Simulation summary

* B2 ScPt(110) surface, film thickness 13.8 Å: PET-OMAD-S (machine-learned potential) surface energy per unit area 1.2 J m-2
* La2InGe [Amm2], (010) surface, 9.2 Å film: r2SCAN meta-GGA surface energy per unit area 1.1 J m-2
* PdZnIn4 [P4/mmm], (101) surface, 3.7 Å film: r²SCAN+SOC (remark: doubtful: it includes the strain energy of another functional's geometry) surface energy per unit area 0.7 J m-2
* CoPt [P4/nmm], (101) surface, 10.0 Å film: DFT (PBEsol) surface energy per unit area 2.2 J m-2
* Co4Pd3 [Immm], (010) surface, 8.8 Å film: DFT (PBEsol) surface energy per unit area 2.3 J m-2
* Ti2Ni [I4/mcm], (100) surface, 11.9 Å film: MEAM (force field) surface energy per unit area 3.3 J m-2
* Rb2Pt3S4(110) surface [Fmmm], film thickness 11.0 Å: r²SCAN+rVV10 surface energy per unit area 1.1 J m-2
* MgZnO2 [P4/nmm], (100) surface, 7.5 Å film: r²SCAN+rVV10 surface energy per unit area 2.3 J m-2
* FePt2(001) surface [I4/mmm], film thickness 17.0 Å: MS-B86bl (remark: doubtful: it includes the strain energy of another functional's geometry) surface energy per unit area 1.7 J m-2
* 3R-CuAlO2(11-20) surface, film thickness 8.5 Å: rigid-ion Morse (force field) surface energy per unit area 1.5 J m-2
* CoNiCu6(11-20) surface [P3m1], film thickness 3.7 Å: SevenNet-l3i5 (machine-learned potential) surface energy per unit area 1.7 J m-2
* Hf2As(10-10) surface [P-62m], film thickness 12.5 Å: HSE12 (remark: doubtful: it includes the strain energy of another functional's geometry) surface energy per unit area 1.5 J m-2
* WPt2Ni(100) surface [I4/mmm], film thickness 9.5 Å: EAM (force field) surface energy per unit area 2.3 J m-2
* Hf2PtGe2(010) surface [C2/m], film thickness 6.1 Å: HSE06 hybrid DFT (remark: doubtful: it includes the strain energy of another functional's geometry) surface energy per unit area 2.0 J m-2
* TiRu3P2 [Pmc21], (010) surface, 6.8 Å film: PET-MAD-S 1.6 (machine-learned potential) surface energy per unit area 2.4 J m-2
* Pd4Au5(010) surface [Immm], film thickness 8.5 Å: DFT-LDA (remark: doubtful: it includes the strain energy of another functional's geometry) surface energy per unit area 2.1 J m-2
* CoNi(001) surface [C2/m], film thickness 15.1 Å: mBEEF (remark: doubtful: it includes the strain energy of another functional's geometry) surface energy per unit area 2.0 J m-2
* Al2BP2As [I-4m2], (100) surface, 3.6 Å film: HSEsol (remark: doubtful: it includes the strain energy of another functional's geometry) surface energy per unit area 0.7 J m-2
* Ti3Ru4Zn(11-20) surface [R-3m], film thickness 8.6 Å: DFT (PBEsol) surface energy per unit area 2.6 J m-2
* Ti6Ni2N(100) surface [C2/m], film thickness 20.1 Å: r2SCAN meta-GGA surface energy per unit area 2.6 J m-2
* CdGa4Sb4S(11-20) surface [R3m], film thickness 6.4 Å: MACE-MPA-0+D3(BJ) (machine-learned potential) surface energy per unit area 0.6 J m-2
* FePd2Zn(110) surface [P4/mmm], film thickness 7.8 Å: WC (remark: doubtful: it includes the strain energy of another functional's geometry) surface energy per unit area 2.0 J m-2
* VPd(100) surface [P4/nmm], film thickness 18.3 Å: DFT (PBEsol) surface energy per unit area 2.4 J m-2
* K2CN2(100) surface [C2/m], film thickness 10.9 Å: DFT (PBEsol) surface energy per unit area 0.5 J m-2
* PdAuIn4 [P4/mmm], (101) surface, 14.9 Å film: HISS (remark: doubtful: it includes the strain energy of another functional's geometry) surface energy per unit area 0.8 J m-2
* MgTiAu4(110) surface [P4/mmm], film thickness 9.6 Å: r²SCAN+SOC (remark: doubtful: it includes the strain energy of another functional's geometry) surface energy per unit area 1.1 J m-2
* ScZnIn(10-10) surface [P-62m], film thickness 13.1 Å: SevenNet-l3i5 (machine-learned potential) surface energy per unit area 0.9 J m-2
* Sc5Pt4Zn(101) surface [P4/mmm], film thickness 13.0 Å: DFT (PBEsol) surface energy per unit area 1.9 J m-2
* Ta5Co(010) surface [Cmmm], film thickness 13.3 Å: DFT (PBEsol) surface energy per unit area 2.7 J m-2
* MoSn5 [I4/mcm], (100) surface, 7.1 Å film: HSE06 hybrid DFT (remark: doubtful: it includes the strain energy of another functional's geometry) surface energy per unit area 0.8 J m-2
* MgHg4STe4(100) surface [Imm2], film thickness 9.1 Å: r²SCAN+D4+SOC (remark: doubtful: it includes the strain energy of another functional's geometry) surface energy per unit area 0.3 J m-2
* SrNiIn4(110) surface [Cmcm], film thickness 8.6 Å: r2SCAN meta-GGA surface energy per unit area 0.9 J m-2